{"compound": "α-cristobalite SiO2(101) with a single-silanol density of 4.9 nm⁻²", "system": "band of the wag of CH2 bonded to C and Ru (mixed with the bend of OH bonded to Si; the lower in wavenumber of 2 such; one mode per cell) at the reacting site after the step O-H* + Ru(EtCp)(dmpd) → O-Ru(dmpd)* + EtCpH (dmpd = 2,4-dimethylpentadienyl), cell area 1.6 nm²", "method": "r2SCAN+rVV10", "remark": "not checked against measurements; the product may have lower forms", "infrared intensity I⊥ (per cell, field perpendicular to the surface plane) [km/mol]": 0.0}